Computed values

CaO:Ba (rock salt, 2 Ba_Ca in 16 f.u.), one quasi-random cell, stress-free, space group Fmmm by r²SCAN+rVV10 (remark: not checked against measurements) → mean bond length of Ba 2.589 Å, shortest bond of Ba 2.566 Å, effective coordination number of Ba 6, largest displacement of Ba from its ideal site 0.00 Å, mean bond length of Ca 2.416 Å, shortest bond of Ca 2.290 Å